DFT results

We ran r²SCAN with the gap of HSE06, with independent particles on DySb<sub>3</sub>Se<sub>6</sub> [P2<sub>1</sub>/m, no. 11] (gap: HSE06, wavelength: 400, period: 110, width: 33, height: 164) and found that its refractive index n of the film at 400 nm is 4.03 and its extinction coefficient κ of the film at a wavelength of 400 nm is 2.55.